Calculations on MgO3Zn2 in #156 ((0001)-plane biaxial strain: +1.2%) with DFT-PBEsol yield a m_e* of 0.22 mₑ. Calculations on K2TaAsO6 in Fm-3m with DFT (LDA) yield a m_e* of 0.36 mₑ. Calculations on ordered Mg0.5Cd0.5Ge0.5Si0.5O3 in #146 with DFT-r2SCAN yield a m_e* of 0.32 mₑ. With DFT-r2SCAN, we obtain for S4TaY in #15 a m_e* of 0.50 mₑ.